At the r2SCAN+rVV10 level, Ba4AgGaS6 (P21/c) shows an average Bader volume per Ag atom of 21.0 Å^3, an average Bader volume per Ba atom of 26.6 Å^3, an average Bader volume per Ga atom of 12.3 Å^3 and an average Bader volume per S atom of 30.8 Å^3.
At the DFT (r2SCAN) level, monoclinic intermetallic Au2ZnIn (P21/m) shows a closest Au–Zn contact distance of 2.65 angstrom and a closest Au–In contact distance of 2.80 angstrom.
According to r2SCAN with spin–orbit coupling, monoclinic C13H12O6 (P21) has a spin-splitting energy ΔE (VB) of 0.00 meV and a conduction-band spin splitting of 1 meV.
At the DFT (r2SCAN) level, Au5GaSn4 (P1) shows a closest Au–Ga contact distance of 2.61 angstrom and a closest Au–Sn contact distance of 2.77 angstrom.
At the r2SCAN+rVV10 level, antiperovskite SnNd3N (remark: 4f levels left out) shows a theoretical electronic band gap Eg with SOC included of 0.00 eV.
At the r2SCAN+rVV10 level, FeVTe3 (P21/m) shows an elastic tensor component C44 of 23.2 GPa, an elastic tensor component C55 of 17.9 GPa, an elastic tensor component C66 of 12.7 GPa, an elastic tensor component C15 of -4.2 GPa, an elastic tensor component C25 of 0.2 GPa and an elastic tensor component C35 of -14.3 GPa.
According to r2SCAN+rVV10 shifted to the HSE06 gap, triclinic silver palladium gold iodide (Ag2PdAuI6) (P-1) has a refractive index at 589 nm at 40° to the c axis of 1.63, a refractive index at 589 nm in a direction 38° from the a axis of 2.37 and a refractive index n at 38° from [010] (λ = 589 nm) of 2.63.
At the r2SCAN+U level, tetragonal cobalt iridium oxide (Co2IrO6) (P42/mnm) shows a bulk-to-shear modulus ratio of 2.43, a compressional wave velocity of 7.15 km s⁻¹, a shear-wave speed cs of 3.69 km s⁻¹, a mean sound speed of 4.13 km s⁻¹, a θ_Debye of 584 K and a minimum lattice thermal conductivity κ_min of 1.8 W/mK.
At the r2SCAN shifted to the HSE06 gap level, KAsOF4 (P21/c) shows a static index of refraction (electronic only) of 1.47, a clamped-ion dielectric permittivity ε(∞) of 2.16, a n(589 nm) of 1.48, a long-wavelength birefringence of 0.027, a birefringence at 589 nm of 0.027 and an Abbe number (νd) of 87.
According to DFT (r2SCAN), SrPt5Ga2 (Immm) has a Re(ε) at 633 nm of 0.21 and a dielectric loss factor ε″ at 633 nm wavelength of 26.
At the DFT (r2SCAN) level, tetragonal intermetallic NbNi4Zn5 (P4/mmm) shows a CIELAB lightness L* of 78, a CIE a* of 6, a b* (CIELAB color) of 5 and a chroma in the CIE L*a*b* colour space of 8.
At the r2SCAN shifted to the HSE06 gap level, Na6CoSe4 (P63mc) shows a static index of refraction (electronic only) of 2.00, a clamped-ion dielectric permittivity ε(∞) of 4.01, a n(589 nm) of 2.11, a long-wavelength birefringence of 0.004, a birefringence at 589 nm of 0.001 and an Abbe number (νd) of 9.8.
According to DFT (r2SCAN), tetragonal intermetallic Y2MgAg (P4/mmm) has a bulk modulus K of 53 GPa.
According to r2SCAN shifted to the HSE06 gap, monoclinic sodium lead palladium oxide (NaPbPdO4) (C2/c) has a static index of refraction (electronic only) of 2.38, a clamped-ion dielectric permittivity ε(∞) of 5.65, a n(589 nm) of 2.85, a long-wavelength birefringence of 0.196, a birefringence at 589 nm of 0.915 and a direct absorption onset at α = 1 μm⁻¹ of 2.01 eV.
At the DFT (r2SCAN) level, orthorhombic intermetallic NbFeNiRh (Pmmm) shows a mean Bader charge on niobium atoms of 1.23 e, a mean Bader charge on iron atoms of 0.10 e, a mean Bader charge on nickel atoms of -0.42 e and a mean Bader charge on rhodium atoms of -0.91 e.
According to r2SCAN+rVV10, orthorhombic C2H5Li2NO6S (Pna21) has a slope of Eg versus pressure of -3.4 meV/GPa, a theoretical ∂Eg/∂(ln V) of 0.12 eV, a theoretical direct band gap deformation potential ∂Eg,dir/∂ln V of 0.00 eV and a bulk modulus B of 36.4 GPa.